r²SCAN gives In2O3 (Ia-3) with Ti on 6.25% of the In sites (1.9×10²¹ cm⁻³) (periodic array of neutral dopants, site beside 6 O, at the undoped r2SCAN lattice, site symmetry 2) (remark: not checked against measurements; another form is close in energy, and other methods may prefer it) a mean nearest-neighbor distance of Ti of 2.025 Å, a shortest nearest-neighbor distance of Ti of 1.933 Å, a longest nearest-neighbor distance of Ti of 2.174 Å, a displacement of Ti from the lattice site of 0.05 Å, a mean nearest-neighbor distance of the replaced atom in the undoped host of 2.189 Å and a mean linear lattice strain if the cell were freed of -0.159 %.
r²SCAN gives Ti-doped ZnO (P63mc, 2.08% of Zn sites substituted, 8.8×10²⁰ cm⁻³) (periodic dopant array, charge state q = 0, cell fixed to the undoped r2SCAN lattice, local symmetry 3m) (remark: not checked against measurements) a mean nearest-neighbor distance of Ti of 1.844 Å, a shortest nearest-neighbor distance of Ti of 1.843 Å, a longest nearest-neighbor distance of Ti of 1.844 Å, a displacement of Ti from the lattice site of 0.00 Å and a mean nearest-neighbor distance of the replaced atom in the undoped host of 1.973 Å.